DFT results

Crystal; Case; Method; Remark; Result
diffusion of the Co vacancy in bulk CoSi2; -; DFT (PBEsol); the same calculation in r2SCAN missed its lab check; migration energy 2.56 eV
anation of [PtCl5(H2O)]⁻ by Cl⁻ to [PtCl6]²⁻ in aqueous media (leaving group H2O); -; ωB97M-V/SMD//B3LYP-D4 with no outer waters; "this method missed its lab check; the method's mean absolute error on like measurements is 8.1 log units"; "common logarithm of the equilibrium binding constant at 25 °C 8.8; ΔG° of reaction at 25 °C -50.4 kJ/mol"
gaseous Si(OMe)3(OAc)⁺; doublet, cation of: (acetato)trimethoxysilane; ωB97X-D3(BJ); -; zero-point vibrational energy (ZPVE) 4.953 eV
gas-phase dissociation W(SiMe3)F5 → WF5 + SiMe3; -; B2GP-PLYP-D3(BJ)//ωB97X-D3(BJ); not checked against measurements; bond dissociation energy (BDE) at 0 K 2.06 eV
clean Ru(0001) surface; inhibitor layer of dichlorodimethylsilane (bound by SiMe2Cl2 → SiC2H5Cl2* + ½ H2), 1.57 nm² cell; RPBE//r²SCAN+rVV10; "r2SCAN+rVV10 missed its lab check on layers' densities and losses; a denser layer of further products may form; a molecule has in effect broken"; incremental reaction energy per molecule from 1.9 to 2.5 molecules per nm² 1.05 eV
sixfold-coordinated site on the α-AlF3 (01-12) surface; "ligand transfer F* + SiCl4 → Cl* + SiFCl3, which hands Cl to a top Al atom (originally bonded to 6 F; already with 2 Cl in place of as many F), 1.92 nm² cell"; r²SCAN+rVV10; -; ZPE contribution to the adsorption energy of the unreacted adsorbed state 0 eV
capture of a free electron by vapor-phase Ru(CO)3 with dissociation to Ru(CO)2⁻ + CO; -; CCSD(T)//ωB97X-D3(BJ); not checked against measurements; reaction threshold energy from thermochemistry at 0 K 0.25 eV
the reaction CH3CH(CH2)NC(CH3)NCH(CH3)CH3* → CH3CH(CH)NC(CH3)NCH(CH3)CH3* + H* on Al/Co-terminated CoAl(110); -; rev-vdW-DF2; the program warned about an electronic state; "C-H bond length in the transition state (breaking bond) 1.68 Å; transition-state imaginary-mode wavenumber with immobile slab atoms, sign dropped 756 cm^-1; net atomic Bader charges summed over the adsorbate in the transition state -2.00 e; ZPE correction to E_a,fwd -0.13 eV"